First-principles data

Crystal	Case	Theory	Remark	Result
a-GeO₂	reaction Ge-O + HF → Ge-F + H-O of one molecule with one Ge-O bond, at one 1.77 Å bond picked for a low product, with the attacked Ge bonded to 4 O, and the leaving O to 2 Ge at an angle of 114° to the bond, with the molecule beside it, before it reacts	r²SCAN+rVV10	a learned potential made the glass	Bader charge of the attacked Ge 2.57 e; Bader charge of the leaving O -1.19 e; Bader charge of the molecule's F -0.74 e; Bader charge of the transferred H 0.70 e
low quartz (silica)	fluorine atom occupying an oxygen lattice site, net spin 0 μB at charge +1 and 1 μB at charge 0	r2SCAN	one charge is never the lowest (negative U); one vibration describes it poorly; such values missed their lab check	Huang Rhys factor (charge +1, from the geometry of charge 0) 52; effective phonon energy (charge +1, along the +1/0 configuration coordinate) 56 meV; effective phonon energy (charge 0, along the +1/0 configuration coordinate) 42 meV; emission width at 0 K (hole capture at charge 0) 0.64 eV
the gas-phase ion-pair formation e⁻ + Ru(O)H2 → Ru(O)H⁺ + H⁻ + e⁻	-	PBE0-D3(BJ)//ωB97X-D3(BJ)	not checked against measurements; a ground state's spin is unsure	thermochemical threshold energy at 0 K 11.25 eV
one H substituting for O in amorphous In-Ga-Zn oxide (In:Ga:Zn = 4:2:3)	-	r2SCAN	a learned potential made the glass; not checked against measurements; the RPA puts such levels lower in energy; leaves out sites that trap nothing; some of its traps are shallow in r2SCAN, and may ionise in a larger cell	standard deviation over sites of the transition level (+1/-1) 0.23 eV; standard deviation over sites of the transition level (+1/-1, after any downhill hop at each charge) 0.18 eV